Computed values

Formula; Space group; Method; Remark; Highest optical phonon frequency at Γ [cm^-1]
Al2PAs; Pmn21; GFN1-xTB (tight binding); without LO-TO splitting; 406